At the DFT (r2SCAN) level, an extra Sb atom in amorphous hydrogenated SiC (SiC:H) containing 42% H (charge state -1, ground-state site in each structural model, averaged over models) (remark: this method missed its lab check; the glass is a bond-switching model) shows a distance from Sb to its nearest atom of 1.89 Å.